Crystal & Case & Theory & Remark & Result \\
\hline
vacuum-separated ZrO$_2$ (-101) slab containing 8 cation layers and constructed from the monoclinic structure (space group P21/c) & before adsorption & r2SCAN on r2SCAN+rVV10 geometries & not checked against measurements & γ$_{surf}$ (mean of both faces) 1.47 J/m^2; energy difference E − E$_m$ (m: bulk monoclinic P21/c phase) 404.5 meV per cation; vacuum-level difference ΔE$_{vac}$ between the two sides (absolute value) 0.00 eV \\
reaction TiF$_4$* + AlI$_2$* → AlFI$_2$* + TiF$_3$* on the Al-terminated Al$_3$Ti(110) surface & - & harmonic transition-state theory on r2SCAN+rVV10//rev-vdW-DF2 & the same calculation in rev-vdW-DF2 missed its lab check on barriers; may include the slab's own magnetism & log10 k$_b$ (s⁻¹ per site, unit coverages) at 300 °C 10.2 \\
amorphous InGaZnO$_4$ cooled from the melt at 270 K/ps & In atom (bonded to 6 O at 2.05 to 2.32 Å), non-defective cell, melt-quench realization 6 & LAK on r2SCAN geometries & such values missed their lab check, which had only other elements; a learned potential made the glass & ¹¹⁵In quadrupole coupling C_Q (eQV_zz/h) 178 MHz \\
amorphous In-Ga-O with In:Ga = 1:5 & O atom (bonded to 3 Ga; to 1 In and 3 Ga without the defect; 3.00 Å from the defect) at an O vacancy holding one H (charge -1; as H on metal; the missing O was bonded to 3 Ga; nearest metals Ga at 1.8 Å, Ga at 1.9 Å, Ga at 2.2 Å, Ga at 3.3 Å and Ga at 3.9 Å) & DFT-r2SCAN & such values missed their lab check; a learned potential made the glass; metals trap two of the electrons, and in HSE06 such forms are almost never as stable as charge +1 & nuclear quadrupole coupling constant C_Q of ¹⁷O -2.73 MHz; electric field gradient asymmetry parameter 0.75 \\
the aqueous reaction HCl + [Al(OH)3(NH2)]⁻ → NH3 + [AlCl(OH)3]⁻ & undissociated molecules at 1 mol/L in pure water, no explicit solvent & ωB97M-V/SMD//B3LYP-D4 & checked against only a few measurements & free-energy change ΔG from reactants to products at 25 °C -126.3 kJ mol⁻¹; electronic energy change of the reaction -134.1 kJ mol⁻¹ \\
clean (111) surface of iridium & surface Ir atom (bonded to 9 Ir, and to F of the adsorbate; 0.1 Å above the adsorbate-free surface's top heavy atom) beside adsorbed atomic F, θ = 0.98 nm⁻² & RPBE ΔSCF on r2SCAN+rVV10 geometries & its lab check passed, but had no case like this & binding energy E$_b$ of the iridium 4f7/2 level with respect to the Fermi energy after calibration to one experimental line 60.93 eV; Ir 4f7/2 relative binding energy (substrate line set to zero) 0.12 eV \\
O vacancy near the interface of SiO2 on Si(001) under 1.5% biaxial tension & site with 2 bonded Si neighbours, 0.3 Å into Si from interface 1 & DFT-HSE06 & one site in one model; shallow levels aren't counted & defect charge stable across the Si bandgap 0.00 e \\
a-HfO$_2$ (6.7 OH/nm²) & H2O adsorbed on a full inhibitor layer of (diethylamino)trimethylsilane (bound by SiMe3(NEt2) + H* → SiC3H9* + C4H11N; 2.5 per nm²), 1.19 nm² surface unit cell & transition-state theory on HSE06-D3(BJ)//r2SCAN+rVV10 & r2SCAN+rVV10 missed its lab check on layers' densities and losses; one patch of a glass that a learned potential made & Arrhenius activation energy of molecular desorption at 250 °C 0.68 eV; log10(k$_{des}$/s⁻¹) for molecular desorption at 150 °C 7.8; log10(k$_{des}$/s⁻¹) for molecular desorption at 250 °C 9.3; log10(k$_{des}$/s⁻¹) for molecular desorption at 350 °C 10.4; log10(k$_{des}$/s⁻¹) for molecular desorption at 450 °C 11.1 \\
polar o-phase (Pca21) Hf$_{0.5}$Zr$_{0.5}$O$_2$ (011) film with 8 layers of metal ions and vacuum on both sides & [001] polar axis, alternating Hf/Zr cation planes, OH⁻ adsorption on the positive face and H⁺ adsorption on the negative face, 1 of each per 75 Å² (1×2) cell & LDA on r2SCAN+rVV10 geometries & not checked against measurements; includes the effect of the field from its faces' net charge & surface excess energy per unit area relative to the parent crystal and gaseous H$_2$O at 0 K, averaged over both sides 1.558 J/m^2; formation energy relative to monoclinic P21/c bulk and gas-phase H$_2$O at 0 K 498.9 meV per cation \\
amorphous indium gallium zinc oxide with an atomic ratio of In:Ga:Zn = 1:3:6 & O atom (bonded to 1 Ga and 3 Zn at 1.87 to 2.25 Å), non-defective cell, melt-quench realization 3 & LAK on r2SCAN geometries & such values missed their lab check; a learned potential made the glass & nuclear quadrupole coupling constant C_Q of ¹⁷O -4.15 MHz \\
t-phase Hf$_{0.5}$Zr$_{0.5}$O$_2$ (space group P42/nmc) with 6.25 cation% Ti & -2% biaxial strain relative to the polar phase's (001) plane, lowest-energy orientation for this phase, one Hf$_{15}$Zr$_{15}$Ti$_2$O$_{64}$ SQS cell & DFT-r2SCAN & the same calculation in r2SCAN+rVV10 missed its lab check; the tetragonal cell is distorted, and is tetragonal only on average; functionals disagree widely & mean static dielectric constant at fixed strain 27.5; clamped out-of-plane static dielectric constant with the c axis lying in the film plane 32.2; minimum principal value of the static relative permittivity tensor at fixed strain 20.2; intermediate principal static dielectric constant at constant strain 29.2; largest principal static dielectric constant at fixed strain 33.0 \\
the reaction Mo(NH3)Br2* → MoBr2* + NH3* on Mo/N-terminated β-Mo2N(001) & - & rev-vdW-DF2 & - & length of the breaking Mo-N bond in the transition state 2.52 Å; transition-state imaginary-mode wavenumber with immobile slab atoms, sign dropped 140 cm-1; net QTAIM charge on the adsorbate in the transition state -0.48 e; zero-point vibrational energy correction to the forward reaction barrier -0.06 eV \\